{"compound": "gas-phase conversion of Ti(CH3)Cl3 to TiCl3I via protonolysis by HI with release of CH4", "method": "ωB97M-V//ωB97X-D3(BJ)", "remark": "this method missed its lab check on activation energies", "activation enthalpy at 298 K (from separated reactants, singlet path) [kJ/mol]": 70.6}
{"compound": "gas-phase conversion of GeCl3F to GeCl2F2 via protonolysis by HF with release of HCl", "method": "PBE0-D3(BJ)//ωB97X-D3(BJ)", "remark": "the same calculation in ωB97M-V missed its lab check on activation energies", "activation enthalpy at 298 K (from separated reactants, singlet path) [kJ/mol]": 91.8}
{"compound": "gas-phase conversion of Al(C2H5)3 to Al(CH3CH2O)(C2H5)2 via protonolysis by CH3CH2OH with release of C2H6", "method": "PBE0-D3(BJ)//ωB97X-D3(BJ)", "remark": "the same calculation in ωB97M-V missed its lab check on activation energies", "activation enthalpy at 298 K (from separated reactants, singlet path) [kJ/mol]": -34.6}
{"compound": "the gas-phase abstraction SnCl4 + SiCl3 → SnCl3 + SiCl4", "method": "r²SCAN-D4//ωB97X-D3(BJ)", "remark": "the same calculation in ωB97M-V missed its lab check on activation energies", "activation enthalpy at 298 K (from separated reactants, doublet path) [kJ/mol]": -10.0}
{"compound": "gas-phase conversion of SiCl2(OCH3)2 to SiCl(OCH3)3 via protonolysis by CH3OH with release of HCl", "method": "PBE0-D3(BJ)//ωB97X-D3(BJ)", "remark": "the same calculation in ωB97M-V missed its lab check on activation energies; part of the path wasn't followed, so the barrier may be higher", "activation enthalpy at 298 K (from separated reactants, singlet path) [kJ/mol]": 58.6}
{"compound": "homogeneous gas reaction in which Si(CH3)2(OCH3)2 and Al(CH3)3 swap ligands to yield Si(CH3)3(OCH3) and Al(CH3O)(CH3)2", "method": "PW6B95-D3(BJ)//ωB97X-D3(BJ)", "remark": "not checked against measurements", "activation enthalpy at 298 K (from separated reactants, singlet path) [kJ/mol]": 30.0}
{"compound": "gas-phase abstraction Rh(C2H4)2(acac) + O → Rh(CH3C(O)CHC(CH2)O)(C2H4)2 + OH", "system": "acac: acetylacetonate", "method": "PW6B95-D3(BJ)//ωB97X-D3(BJ)", "remark": "the same calculation in ωB97M-V missed its lab check on activation energies", "activation enthalpy at 298 K (from separated reactants, triplet path) [kJ/mol]": 4.9}
{"compound": "homogeneous gas reaction in which SiH3OCH3 and BH3 swap ligands to yield SiH4 and BH2OCH3", "method": "PW6B95-D3(BJ)//ωB97X-D3(BJ)", "remark": "not checked against measurements", "activation enthalpy at 298 K (from separated reactants, singlet path) [kJ/mol]": -18.4}
{"compound": "vapor-phase conversion of Ir(CH2CHCH2)(CO)3 into Ir(CH2CHCH2)(NH2)2(CO)3 via N2H4 oxidative addition", "method": "PBE0-D3(BJ)//ωB97X-D3(BJ)", "remark": "the same calculation in ωB97M-V missed its lab check on activation energies", "activation enthalpy at 298 K (from separated reactants, singlet path) [kJ/mol]": 252.6}